Ga₂AlSb₃ (space group Cm), neutral antimony monovacancy (next to 1 Al and 3 Ga), pure-element reservoirs, 36-atom supercell; GGA-PBEsol (remark: doubtful); formation energy E_f 2.7 eV
Hf₆ZrTi₂ (101̄0) surface (space group P6/mmm), thickness t = 8.4 Å; HSE; theoretical energy gap 0.0 eV
Mo₂Rh₂Pt₅ (100) surface (space group C2/m), thickness t = 16.5 Å; PET-OMat-S (machine-learned potential); surface energy 2.1 J/m2
hexagonal perovskite Ba₅Nb₄O₁₅; HSE; theoretical widest band gap in the vicinity of the Fermi level 4.121 eV; theoretical electronic gap between occupied and empty levels 4.121 eV; vs experiment: band gap 3.85 eV (layered perovskite)
Rh₂AgGa₂ (space group P4/mbm), neutral antisite rhodium on the silver sublattice, supercell size: 30 atoms; HSE; DOS near EF (about ±0.4 eV) 0.322 states/eV per atom
CrZrTaC₃ (010) surface (space group Imm2), thickness t = 6.7 Å; HSE; DOS near EF (about ±0.2 eV) 0.184 states/eV per atom; spin polarisation of the electronic states near the Fermi level 26.48 %; max. atomic spin moment ms 2.600 Bohr magnetons
K6Fe2O5 (space group Cm), Cl substituting for O (site 2 of 3), 1 in 10; HSE; mean dopant–nearest-neighbour distance 2.936 angstrom; relative change in volume per atom 6.217 %
Y₂RhSn (010) surface (space group P2₁/m), thickness t = 7.7 Å; GGA-PBEsol; DOS near EF (about ±0.2 eV) 0.721 states/eV per atom
Be₂Si₂PAs₃ (space group C2); HSE; theoretical widest band gap in the vicinity of the Fermi level 1.625 eV; theoretical electronic gap between occupied and empty levels 1.625 eV
Cd₇ZnSe₈ (space group Cm); r²SCAN; a-axis lattice constant 29.06 angstrom; lattice parameter b 4.289 angstrom; lattice parameter c 7.449 angstrom
MgFeRhPt (110) surface (space group F4̄3m), thickness t = 4.3 Å; GGA-PBEsol; magnetization M 1.0 μ_B/atom
Mg₄Sc₅Au (space group P4/mmm), substitutional manganese on the magnesium site (8-fold site), on 1 of 16 sublattice sites; HSE; DOS near EF (about ±0.4 eV) 0.597 states/eV per atom
TiCo6P4 (space group P-6m2), C substituting for P (6-fold site), 1 in 12; HSE; substitution energy 2.8 eV
YRuCu (space group C2/m), Ti substituting for Y, 1 in 12; GGA-PBEsol; substitution energy 0.8 eV
Ag₈Al (space group I4/mmm); GGA-PBEsol; formation energy from the elements 0.0 eV/atom
La₂Au₄ZnGa₃ (space group P4̄m2), substitutional cadmium on the gallium site (5-fold site), on 1 of 12 sublattice sites; HSE; DOS near EF (about ±0.4 eV) 0.455 states/eV per atom
BeSiP₂ (space group Pmn2₁); GGA-PBEsol; Hill-averaged shear modulus GH 67.35 GPa; aggregate Young's modulus Y (VRH) 163.3 GPa; ν_VRH 0.213; longitudinal wave speed cL in a polycrystal 8.615 km s⁻¹; speed of sound (shear waves, polycrystal) 5.204 km s⁻¹; Debye temperature ΘD from the average sound velocity 672.4 K
Fe3Al4 (space group C2/m), Au substituting for Fe (next to 8 Al and 4 Fe), 5.56% Au; GGA-PBEsol; a-axis lattice constant 10.05 angstrom; lattice parameter b 7.531 angstrom; lattice parameter c 7.678 angstrom; average bond length at the dopant site (12 nearest neighbors) 2.657 angstrom; relative change in volume per atom 1.728 %
Zr₃TeSe₅ (space group Cm); r2SCAN+rVV10; a-axis lattice constant 14.31 angstrom; lattice parameter b 3.824 angstrom; lattice parameter c 9.185 angstrom; crystallographic density Dx 5.479 g/cm3; average nearest-neighbor distance 2.701 angstrom; avg. distance from Te to its 3 NNs 2.906 angstrom
Ga7N3As4 (space group R3); GGA-PBEsol; electron effective mass 0.04 m_e
Au₅In (110) surface (space group P2/m), thickness t = 8.5 Å; HSE (remark: doubtful: it includes the strain energy of another functional's geometry); surface energy 0.8 J/m2
GdH3 (space group P-3c1), neutral Gd vacancy, 24-atom cell, Gd-rich; PET-OMat-S (machine-learned potential); formation energy E_f 6.6 eV
RbScO2 (space group I-42d); SevenNet-0 (machine-learned potential); formation energy from the elements -2.7 eV/atom
FeNi₂ (101̄0) surface (space group P6̄2m), thickness t = 11.7 Å; GGA-PBEsol; WF 4.9 eV
W₅Mo₄ (100) surface (space group C2/m), thickness t = 9.4 Å; HSE (remark: doubtful: it includes the strain energy of another functional's geometry); surface energy 4.3 J/m2
MgAgP (110) surface (space group F4̄3m), thickness t = 8.6 Å; GGA-PBEsol; ionization potential 4.0 eV
CdZnSi₂P₄ (space group I4̄), substitutional mercury on the cadmium site, on 1 of 5 sublattice sites; r²SCAN; a-axis lattice constant 5.522 angstrom; lattice parameter c 10.52 angstrom; average bond length at the dopant site (4 nearest neighbors) 2.523 angstrom; relative change in volume per atom -0.058 %
ZrTi₂N₃ (space group P3̄m1), substitutional bismuth on the zirconium site, on 1 of 8 sublattice sites; optB88-vdW (remark: doubtful: it includes the strain energy of another functional's geometry); substitution energy 8.4 eV
CaAu₈Al₄ (space group C2/m), neutral aluminum monovacancy, pure-element reservoirs, 26-atom supercell; GGA-PBEsol; formation energy E_f 1.4 eV
Ir₂O₂F₃ (space group C2/c); r²SCAN; DOS near EF (about ±0.4 eV) 0.409 states/eV per atom
YbCuSb (space group P6₃/mmc), neutral ytterbium monovacancy, supercell size: 24 atoms; r²SCAN; mean radial shift ⟨Δr⟩ of the defect's first neighbours (negative if inward) -0.023 angstrom; maximum atomic displacement in the host lattice 0.188 angstrom
Ta4MoWCo10 (space group Fmmm); PET-OMat-S (machine-learned potential); speed of sound (shear waves, polycrystal) 2.676 km s⁻¹; Debye temperature ΘD from the average sound velocity 380.8 K